compound; symmetry; system; theory; cubic forces at classical thermal displacements percent of harmonic; four phonon percent of heat carrying phonons scattering; tunnelling percent of conductivity
VP2O7; C2/c, monoclinic; at 600 K; r2SCAN+U; 18; 17; 14
Sr2CaP4; Fdd2; at 600 K; r2SCAN+rVV10; 29; 16; 20
MnPtAsO6; C2/c, monoclinic; at 300 K; r2SCAN+U; 13; 2; 2
CrON; C2/m, monoclinic; at 300 K; DFT (r2SCAN); 13; 2; 1
AgPtF6; P-1, triclinic; at 300 K; DFT (r2SCAN); 17; 16; 20
Cu2HgSnTe3Se; Cm; at 300 K; r2SCAN+rVV10; 24; 21; 4
Sr2Ca2Sb2O; I4/mmm, tetragonal; at 300 K; r2SCAN+rVV10; 15; 17; 3
BaTm2S4; Pnma; at 600 K; r2SCAN+rVV10; 25; 8; 11
R-Nb2O5; C2/m; at 600 K; DFT (r2SCAN); 20; 16; 13
Sr4P2Te; Fd-3m; at 300 K; r2SCAN+rVV10; 21; 5; 10
monoclinic Ga2S3; -; at 300 K; DFT (r2SCAN); 17; 8; 1
K4CoO4; P42/nmc; at 300 K; r2SCAN+U; 25; 13; 25
Rb2NaVOF5; I4mm, tetragonal; at 300 K; r2SCAN+U; 18; 17; 9
CdO; I4/mcm, tetragonal; at 300 K; DFT (r2SCAN); 22; 14; 3
Ag2CuTaTe4; P-42m, tetragonal; at 300 K; r2SCAN+rVV10; 20; 17; 1
Li2PdO2; Immm; at 300 K; DFT (r2SCAN); 19; 8; 1
CdRh2O4; Fd-3m, cubic; at 300 K; DFT (r2SCAN); 14; 4; 2
Ca2PbSi3O9; P-1; at 600 K; DFT (r2SCAN); 20; 16; 46
MgSn2O3; Pnma; at 300 K; DFT (r2SCAN); 18; 10; 9
zinc-blende ZnS; -; at 300 K; DFT (r2SCAN); 21; 18; 1
ordered ZnSiSb0.5As1.5; C2, monoclinic; at 600 K; DFT (r2SCAN); 24; 17; 2
La3VO6; Cmc21, orthorhombic; at 300 K; r2SCAN+U; 17; 7; 15
normal spinel MgAl2O4; -; at 600 K; DFT (r2SCAN); 16; 6; 9
TaRu7; P-6m2, hexagonal; at 600 K; DFT (r2SCAN); 19; 23; 4
Y3Cu3Sb4; I-43d, cubic; at 600 K; DFT (r2SCAN); 25; 11; 19
Er2(SeO3)3; P-1, triclinic; at 600 K; DFT (r2SCAN); 22; 32; 40
M'-type DyTaO4; -; at 300 K; DFT (r2SCAN); 14; 4; 4
SrCrF4; I4/mcm, tetragonal; at 300 K; r2SCAN+U; 22; 14; 8
ordered Y2Te0.5Se2.5; C2/m, monoclinic; at 300 K; r2SCAN+rVV10; 19; 10; 5
La3YO6; Ia-3, cubic; at 300 K; DFT (r2SCAN); 15; 3; 10
BaRh2Ge4S6; Pbca, orthorhombic; at 600 K; DFT (r2SCAN); 20; 9; 11
K5Hf2F13; C2/m, monoclinic; at 300 K; DFT (r2SCAN); 21; 16; 33